## cubic yttrium oxide [Ia-3], Pt_Y, substitutional on Wyckoff letter d (multiplicity 24), surrounded by 6 oxygen atoms averaging 2.28 Å away
r2SCAN results
remark: the spin is unsure
local moment on the Pt atom (charge +3, in its PAW sphere): 0.71 μB
local moment on the Pt atom (charge +2, in its PAW sphere): 0.43 μB
local moment on the Pt atom (charge 0, in its PAW sphere): 0.60 μB

## In-Ga-Zn oxide (amorphous, 1:2:1 metal atomic ratio), O atom (bonded to 2 In and 2 Zn; 2.48 Å from the defect) at interstitial H (charge -1; as H on metal; nearest metals Zn at 1.8 Å, In at 1.9 Å, Zn at 2.8 Å, Ga at 3.0 Å and Zn at 3.2 Å)
LAK on r2SCAN geometries results
remark: such values missed their lab check; a learned potential made the glass; usually not the lowest form at this charge; includes a lasting rearrangement of the glass
quadrupole coupling C_Q of ¹⁷O: -1.68 MHz

## amorphous HfO₂ surface bearing 6.7 OH groups per nm², reaction O-H* + Hf(NEtMe)4 → O-Hf(NEtMe)3* + HNEtMe (Hf(NEtMe)4 = tetrakis(ethylmethylamido)hafnium) at a full inhibitor layer of butanethiol (bound by BuSH + OH* → C4H9S* + H2O; 3.3 per nm²), simulation cell cross-section 1.19 nm²
optB88-vdW//r2SCAN+rVV10 results
remark: not checked against measurements; a surface atom is drawn up, over an unknown barrier; one patch of a glass that a learned potential made; the separated products may be too high
reaction energy (from the separated reactants to the separated products): -0.57 eV

## TiCl₄ adsorbed on the clean Co(0001) surface, not dissociated, surface concentration 1.19E14 cm-2
rev-vdW-DF2 results
shortest bond from adsorbate Ti to surface Co: 2.09 Å

## unsupported (11-20) nanosheet of 10 cation layers taken from the wurtzite polymorph of AlN (P6_3mc), HF adsorbed on both faces, 3 per 27 Å² on each
r2SCAN+rVV10 results
remark: not checked against measurements
change from the bulk in the spacing between cation layers 1 and 2 (counted from the surface, mean of both faces): 17.9 %
change from the bulk in the spacing between cation layers 2 and 3 (counted from the surface, mean of both faces): -6.0 %
change from the bulk in the spacing between cation layers 3 and 4 (counted from the surface, mean of both faces): 2.7 %
change from the bulk in the spacing between cation layers 4 and 5 (counted from the surface, mean of both faces): -1.4 %
change from the bulk in the spacing between cation layers 5 and 6 (counted from the surface, mean of both faces): 1.1 %

## amorphous Al₂O₃ with a surface fluorine density of 7.2 nm⁻², surface Al atom (bonded to 3 O and F, and to F of the adsorbate; 3.0 Å below the adsorbate-free surface's top heavy atom) beside reacted HF (split into F (on Al) and H (on O)), 0.90 nm⁻² coverage
r2SCAN+rVV10 results
remark: one small patch, and a learned potential made the glass; the surface is metastable, as it has a lower form; other products may be lower
shortest bond length Al-O: 1.77 Å
longest bond length Al-O: 1.84 Å
bond length Al-F: 1.82 Å
bond length Al-F (to the adsorbate): 1.85 Å

## clean (110)-oriented IrO₂ surface, surface Ir atom (bonded to 5 O; 1.3 Å below the surface's top heavy atom; one of 6 alike)
PBEsol ΔSCF on r2SCAN+rVV10 geometries results
remark: its lab check passed, but had no case like this; the thin slab distorts
core-level Ir 4f7/2 binding-energy shift (relative to the substrate's own line): -0.63 eV

## rutile magnesium fluoride [P4₂/mnm], P_F
r2SCAN with HSE06 band edges results
remark: an unsure finite-size correction
zero phonon line (electron capture at charge +2): 4.83 eV
relaxation energy (electron capture at charge +2): 3.08 eV
emission width at 300 K (electron capture at charge +2): 1.08 eV

## bare tungsten(110), reaction HfCp(OMe)3 → Hf(C5H5)(OMe)2* + OMe* (HfCp(OMe)3 = (cyclopentadienyl)trimethoxohafnium) at a full inhibitor layer of acetic acid (bound by AcOH → C2H3O2* + ½ H2; 7.4 per nm²), less one molecule per cell,, in-plane cell area 1.48 nm², pressure of the gas 10 Pa
transition-state theory on rev-vdW-DF2//r2SCAN+rVV10 results
remark: not checked against measurements; from a constrained structure, not a true saddle; the final products' energy is unknown; the inhibitors move aside, over an unknown barrier; with estimated vibrations
log10 of the net rate per site in s⁻¹, ignoring competing reactions (150 °C): -48.1
log10 of the net rate per site in s⁻¹, ignoring competing reactions (250 °C): -40.1
log10 of the net rate per site in s⁻¹, ignoring competing reactions (350 °C): -34.6

## S substituting for one Rh atom at a depth of 1.8 Å in Rh(100), off-site relaxation of S
rev-vdW-DF2 results
remark: this method missed its lab check on pure metals; metastable, as the impurity lies over 1 eV lower away from the site
substitution energy (S taken from gaseous H2S minus H2, Rh returned to solid Rh): 0.12 eV
segregation energy (from the like site 3.7 Å deep, negative if this site is favored): -0.97 eV

## oxidative attack of aqueous H₂SO₅ on the Si–C bond of the SiF₃-CH₃ cluster used to model a low-κ organosilicate, 3 additional explicit water molecules, 1 M preassociated etchant, stepwise oxidation
ωB97M-V/C-PCM//B3LYP-D4 results
remark: this method missed its lab check; the change with temperature is unreliable; B3LYP-D4 and ωB97M-V disagree, so the saddle may be misplaced; probably too high, as this functional overestimates saddles with a long O-O bond
log10 of the Eyring rate per bond in s⁻¹ (80 °C, 1 mol/L of preassociated etchant): -15.4
log10 of the Eyring rate per bond in s⁻¹ (130 °C, 1 mol/L of preassociated etchant): -13.1

## amorphous In-Zn mixed oxide with a molar In-to-Zn ratio of 1:1, O atom (bonded to 3 In and 1 Zn; 2.82 Å from the defect) at an O vacancy holding one H (charge +1; as H on metal; the missing O was bonded to 3 In and 1 Zn; nearest metals Zn at 1.9 Å, In at 2.2 Å, In at 2.6 Å, In at 2.7 Å and Zn at 2.7 Å)
LAK on r2SCAN geometries results
remark: such values missed their lab check; a learned potential made the glass; the sign means little, as η is near 1
quadrupole coupling C_Q of ¹⁷O: -3.21 MHz

## amorphous In-Zn mixed oxide with a molar In-to-Zn ratio of 2:1, O atom (neighbours In at 2.07 Å (which has 5 O), In at 2.12 Å (6 O), In at 2.14 Å (5 O), In at 2.45 Å (5 O); 2.38 Å from the defect) at an O vacancy holding one H (charge +1; as H on metal; the missing O was bonded to 3 In and 1 Zn; nearest metals Zn at 1.8 Å, In at 2.1 Å, In at 2.3 Å, In at 2.6 Å and In at 3.4 Å)
HSE06 ΔSCF on r2SCAN geometries results
remark: not checked against measurements; a learned potential made the glass; without the cell's charged background, about 0.2 eV higher per unit of positive charge
core-level O 1s binding-energy shift (relative to its element's mean in the defect-free film): 0.03 eV

## bixbyite In2O3 [Ia-3], Y on In's site, charge +1, spin 1/2, on the In site with 6 O at a mean 2.19 Å, about C2 symmetry, nucleus: In with 5 O at 2.10 to 2.20 Å, 2.53 Å from the atom with the most spin, mean of 2 alike
DD-PBE0 on HSE06 geometries results
quadrupole coupling eQVzz/h of ¹¹⁵In: -124 MHz
net spin on the atom (in its Voronoi cell): -0.003 electrons

## amorphous InGaZnO₄ quenched at 270 K/ps, In atom (bonded to 6 O; 3.53 Å from the defect) at an O vacancy (charge 0; the missing O was bonded to 1 In, 1 Ga and 2 Zn; nearest metals Zn at 1.7 Å, Zn at 1.7 Å, Ga at 1.7 Å, In at 2.4 Å and In at 3.4 Å)
r2SCAN results
remark: not checked against measurements; a learned potential made the glass; includes a lasting rearrangement of the glass; with the core hole its sign may differ
initial-state In 1s binding-energy shift (relative to its element's mean in the defect-free film): -0.36 eV
initial-state In 1s binding-energy shift (relative to the same atom without the defect): -0.23 eV

## interstitial F atom in a symmetric Ru(0001)/amorphous HfO₂/Ru(0001) structure, interface 1, 2.1 Å from the electrode's surface plane, 10.5×10¹³ /cm²
LAK results
remark: one site in one model
number of Bader electrons that the electrode gains from the defect: -0.61
Bader charge of the F atom: -0.79 e